Computed values

titanium(II) sulfide (TiS) (P-62m, #189) by HISS → calculated band gap 0.0 eV